- Al(C<sub>2</sub>H<sub>5</sub>)<sub>2</sub>Cl(ads) → Al(C<sub>2</sub>H<sub>5</sub>)<sub>2</sub>(ads) + Cl(ads) on Al/Cu-terminated θ-CuAl<sub>2</sub>(101): RPBE//rev-vdW-DF2 E<sub>a</sub> from the adsorbed reactant 0.11 eV, E<sub>TS</sub> − E(gas-phase reactant) -0.29 eV
- hydroxylated monoclinic HfO2(-111), with 2.3 terminal OH and 2.3 bridging OH per nm², surface Hf atom (bonded to 6 O, and to Cl of the adsorbate; 1.9 Å below the adsorbate-free surface's top heavy atom; one of 3 alike) beside reacted GeCl4 (split into Cl3Ge (on Hf and O) and Cl (on Hf)), coverage 0.76 per nm²: r2SCAN+rVV10 (remark: other products may be lower) shortest Hf–O bond 2.01 Å, d<sub>max</sub>(Hf–O) 2.25 Å, Hf(surface)-Cl(adsorbate) bond distance 2.73 Å
- polar orthorhombic (Pca21) HfO2 with Sr on 3.12% of the cation sites and Mo on 3.12% of the cation sites, stress-free, one quasi-random Hf30SrMoO64 cell, single domain, axis 1 the long one and 3 along the polarization as counted from fluorite: DFT-HSE06 (remark: not checked against measurements) piezoelectric modulus e<sub>33</sub> -1.75 C/m², piezoelectric modulus e<sub>31</sub> -3.25 C/m², piezoelectric modulus e<sub>32</sub> -1.88 C/m², piezoelectric modulus e<sub>15</sub> -0.49 C/m², piezoelectric modulus e<sub>24</sub> 0.55 C/m²
- beta-Ga2O3 (C2/m), C on O's site next to a vacancy of O, on the O site with 4 Ga neighbours at a mean 2.01 Å and the O site with 3 Ga neighbours at a mean 1.87 Å, net spin 1 μB at charge -1 and 0 μB at charge -2, in a metastable form at charge -1: HSE06 + one-dimensional multiphonon theory (remark: one charge is never the lowest (negative U); the carrier changes its orbital on the way; such values missed their lab check badly, and real capture can be far faster) electron capture cross section by direct multiphonon emission at 300 K for the defect in charge state -1 4.8e-18 cm², electron capture cross section by direct multiphonon emission at 150 K for the defect in charge state -1 2.1e-18 cm², electron capture cross section by direct multiphonon emission at 450 K for the defect in charge state -1 6.3e-18 cm², electron capture coefficient C<sub>n</sub> at 300 K by direct multiphonon capture, initial charge state -1 1.1e-10 cm³/s, activation energy of the electron capture cross-section near 300 K, charge state -1 0.02 eV
- W (tungsten) (No. 223), Re<sub>W</sub> center, lowest-energy inequivalent site: DFT-r2SCAN (remark: not checked against measurements) solution energy of Re relative to bulk Re -0.30 eV
- a-In–Ga–Zn–O with cation ratio In:Ga:Zn = 1:3:6, Zn atom (bonded to 3 O and 1 H; to 4 O without the defect; 1.68 Å from the defect) at an O vacancy holding two H (charge +2; as one H on metal and a hydroxyl; the missing O was bonded to 4 Zn; nearest metals Zn at 1.8 Å, Zn at 2.1 Å, Zn at 2.7 Å, Zn at 2.9 Å and Ga at 3.5 Å): LAK on r2SCAN geometries (remark: such values missed their lab check; a learned potential made the glass) zinc-67 quadrupolar coupling C_Q -10.6 MHz
- alpha-cristobalite SiO<sub>2</sub> (101) surface, single silanol coverage 4.9 /nm², reaction O-Zr(NMe2)3* + NH2 → O-Zr(NMe2)2(NMeCH2)* + NH3 (hydrogen abstraction by a radical; following O-H* + Zr(NMe2)4 → O-Zr(NMe2)3* + HNMe2; the grafted Zr is bonded to one O and one OH of the surface), cell cross-section 1.63 nm² parallel to the surface: transition-state theory on RPBE//r2SCAN+rVV10 (remark: not checked against measurements; a lower path may exist; depends on whether the radical takes a hydrogen bond; the starting surface has a lower form) decadic logarithm of the rate per available site in 1/s, from the gas phase over the barrier, at 1 Torr and 100 °C 4.1, decadic logarithm of the rate per available site in 1/s, from the gas phase over the barrier, at 1 Torr and 200 °C 4.1, decadic logarithm of the rate per available site in 1/s, from the gas phase over the barrier, at 1 Torr and 300 °C 4.0, decadic logarithm of the rate per available site in 1/s, from the gas phase over the barrier, at 1 Torr and 400 °C 4.0
- bare Co(0001) surface, surface Co atom (bonded to 9 Co, and to Ti of the adsorbate; level with the adsorbate-free surface's top heavy atom; one of 2 alike) beside the adsorbed product of the step Ti(NMe2)4 → Ti(NMe2)3* + NMe2*, surface coverage 1.19 nm⁻²: PBEsol ΔSCF on r2SCAN+rVV10 geometries (remark: its lab check passed, but had no case like this; the product may have lower forms; about the mean of a spin-split line) Co 2p3/2 CLS relative to the substrate component -0.09 eV